Simulation summary

[Fe(C5H8NO4)(OH)(H2O)3]⁺(aq) (octahedral, sextet, ligand bound by 1 amine N and 1 carboxyl O, protonated at carboxyl O; ligand, in any protonation state: L-glutamate) was studied in B3LYP-D4/C-PCM with no outer waters, where its iron–carboxyl oxygen bond length equals 2.016 Å, its bond length d(Fe–N) to the amine donor equals 2.154 Å, its Fe–OOH distance equals 1.852 Å, its shortest Fe–O(water) distance equals 2.081 Å and its longest Fe–OH2 bond length equals 2.159 Å.